DFT results

transition-state theory on rev-vdW-DF2//r2SCAN+rVV10 predicts that the reaction [C4H9S]* + Hf(NMe2)4 → NMe2* + [C4H9S]Hf(NMe2)3 (Hf(NMe2)4 = tetrakis(dimethylamido)hafnium) at a full inhibitor layer of butanethiol (bound by BuSH → C4H9S* + ½ H2; 6.1 per nm²) on bare W(110) (1.48 nm² cell, gas at 10 Pa) (remark: not checked against measurements; an inhibitor lifts off the surface, over an unknown barrier; from a constrained structure, not a true saddle; the final products' energy is unknown; with estimated vibrations) has a log₁₀ of the net reaction rate per surface site (s⁻¹) at 150 °C, side reactions ignored of -101.5, a log₁₀ of the net reaction rate per surface site (s⁻¹) at 250 °C, side reactions ignored of -83.4 and a log₁₀ of the net reaction rate per surface site (s⁻¹) at 350 °C, side reactions ignored of -71.1.
transition-state theory on rev-vdW-DF2//r2SCAN+rVV10 predicts that the reaction Hf(NMe2)4 → Hf(NMe2)3* + NMe2* (Hf(NMe2)4 = tetrakis(dimethylamido)hafnium) at a full inhibitor layer of diethyl disulfide (bound by Et2S2 → 2 C2H5S*; 2.5 per nm²), less one molecule per cell, on bare Ru(0001) (1.57 nm² cell, gas at 10 Pa) (remark: not checked against measurements; the product can fall back, so it assumes a further step that takes 1 s; with estimated vibrations) has a log₁₀ of the net reaction rate per surface site (s⁻¹) at 150 °C, side reactions ignored of -10.1, a log₁₀ of the net reaction rate per surface site (s⁻¹) at 250 °C, side reactions ignored of -12.0 and a log₁₀ of the net reaction rate per surface site (s⁻¹) at 350 °C, side reactions ignored of -13.2.